Formula; Space group; System; experiment; Method; Remark; Formation energy from the elements [eV atom⁻¹]
ScInGaAlSe6; R3, No. 146; -; -; PBEsol; -; -0.81
Li4Cd2SiGeO8; Pm, No. 6; -; -; PBE; doubtful: it includes the strain energy of another functional's geometry; -1.94
Ga2PSb; R3m, No. 160; -; -; LDA; -; -0.18
MnCoFeNi5; P4/mmm, No. 123; -; -; PBE; -; 0.00
NaLiCa2H2Si2O8; P1, No. 1; -; -; PBE; -; -2.53
monoclinic indium(II) selenide; C2/m, No. 12; -; InSe (phase not stated): formation enthalpy = -118 kJ/mol (298.15 K); MACE-MPA-0+D3(BJ) (machine-learned potential); -; -0.51
rutile vanadium(IV) oxide; -; -; formation enthalpy = -713 kJ/mol (tetragonal); r2SCAN; doubtful: it includes the strain energy of another functional's geometry; -2.62
NbMoS4; C2/m, No. 12; 2D slab, 1L; -; LDA; doubtful: it includes the strain energy of another functional's geometry; -1.08
CSi3; P3m1, No. 156; -; -; LDA; doubtful: it includes the strain energy of another functional's geometry; 0.31
TiSn3S4Te2Se2; C2/m, No. 12; -; -; LDA; doubtful: it includes the strain energy of another functional's geometry; -0.52
WMo2VS3O5; Cm, No. 8; -; -; PBE+D3(BJ); -; -1.53
WReS4; C2/m, No. 12; -; -; LDA; doubtful: it includes the strain energy of another functional's geometry; -0.73
rutile tin(IV) oxide; P42/mnm, No. 136; -; formation enthalpy = -138.8 kcal/mol (rutile); LDA; -; -1.89
CdSc2Se4; P-42m; -; -; MACE-MPA-0 (machine-learned potential); -; -1.20
Pt2GeSi; Pmc21, No. 26; -; -; PBE; -; -0.55
SnGeTe3Se; -; 2D slab; -; PBE; -; -0.01